Calculations on orthorhombic ordered SnS1.5Se0.5 (Ima2) with PBEsol0 yield a calculated widest gap near the Fermi level of 2.196 eV and a calculated gap between filled and empty levels of 2.196 eV.
With PBE, we obtain for a (10-10) surface slab of GaAs (around 10 angstroms thick, outermost arsenic swapped out for phosphorus) a calculated band gap of 1.2 eV.
With PBE, we obtain for monoclinic NiCu6 (C2/m) a density of states within about 0.2 eV of the Fermi level of 0.429 states/eV per atom.
Calculations on F substituting for C (site 2 of 6) in Hf2Ta3NbC6 (Pm) (1 in 12) with r²SCAN yield a substitution energy of -1.7 eV.